DFT results

| crystal | case | functional | remark | reaction energy (each species adsorbed separately) [eV] |
|---|---|---|---|---|
| elementary reaction chain-C6* → CCCCC* + C* over Ru(10-15) | chain-C6: a chain of bare carbon atoms | r²SCAN+rVV10//rev-vdW-DF2 | not checked against measurements | -0.05 |